DFT results

DFT (r2SCAN) predicts that Zr4Co2In4Ga in P2/m has a shear modulus of 63 GPa and a modulus of elasticity in tension of 156 GPa.
DFT (r2SCAN) gives Au3InLi in Cm, no. 8 a shear modulus of 28 GPa and a modulus of elasticity in tension of 77 GPa.